Compound	Space group	System	Method	Result
MgVO2	R-3m	-	r2SCAN+U	formation energy -2.6 eV/atom
RhHf₇O₁₆(010) slab	P1, #1	-	r²SCAN	surface energy 1.3 J/m2
HfTa₇Nb₈C₁₆	P1̄, #2	-	r²SCAN	density 10.97 g/cm³; energy above competing phases 16 meV/atom; cohesive energy 8.05 eV/atom; states at Fermi level 0.31 per eV per atom
Ga₄SiO₈	C2/m, #12	Ti-on-Si substitution	the study of a defect (r2SCAN, against HSE06's band edges, with one trapped carrier's self-interaction removed)	defect's formation energy in mid-gap, under the growth that favours it -0.42 eV
Pt₃S₄	R3̄m, #166	-	r2SCAN+rVV10	net magnetic moment 0.0 μB/atom
MgNbFe₄(100) slab	F4̄3m, #216	-	r²SCAN	surface energy 2.2 J/m2
Hf₂ZrC₂(001) slab	C2/m, #12	-	r²SCAN	surface energy 2.5 J/m2
TbThNi₂	Amm2, #38	-	r²SCAN	volume 21 Å³/atom